Calculations on AuYMg<sub>2</sub> [Cmcm, orthorhombic] with GGA-PBEsol yield a N(E) within ~0.2 eV of E<sub>F</sub> of 0.615 states/eV per atom, a G<sub>H</sub> of 23.66 GPa, an isotropic Young's modulus in the Voigt–Reuss–Hill (VRH) scheme of 63.30 GPa, a Poisson's ratio (Hill) of 0.337, an isotropic aggregate V<sub>P</sub> of 3.933 km/s and a transverse elastic wave velocity in the polycrystal of 1.948 km/s.

With GGA-PBEsol, we obtain for a (1 0 0)-oriented Mo<sub>8</sub>V<sub>3</sub> surface [C2/m, monoclinic] (4.7 Å thick) a N(E) within ~0.2 eV of E<sub>F</sub> of 1.062 states/eV per atom.

With HSE06, we obtain for a (1 0 1)-oriented Cu<sub>2</sub>Pd<sub>3</sub>V surface [P4/mmm, tetragonal] (13.2 Å thick) a N(E) within ~0.2 eV of E<sub>F</sub> of 0.465 states/eV per atom.

With HSE12, we obtain for Al<sub>2</sub>Ca<sub>3</sub>Si<sub>2</sub> [Immm, orthorhombic] a N(E) within ~0.2 eV of E<sub>F</sub> of 0.203 states/eV per atom.

Calculations on TiHfN [C2/m, monoclinic] with HSE06 yield a N(E) within ~0.2 eV of E<sub>F</sub> of 0.533 states/eV per atom.

Calculations on a (0 1 0)-oriented Ag<sub>5</sub>Au<sub>7</sub> surface [C2/m, monoclinic] (4.3 Å thick) with GGA-PBEsol yield a N(E) within ~0.2 eV of E<sub>F</sub> of 0.288 states/eV per atom.

Calculations on the (11-20) surface of BaCuSi [P-6m2] (6.2 Å film) with GGA-PBEsol yield a N(E) within ~0.2 eV of E<sub>F</sub> of 0.686 states/eV per atom.

Calculations on a two-dimensional crystal of PtTaS<sub>2</sub>Se<sub>2</sub> [Cm, monoclinic] (1 monolayer) with r²SCAN yield a N(E) within ~0.2 eV of E<sub>F</sub> of 0.648 states/eV per atom.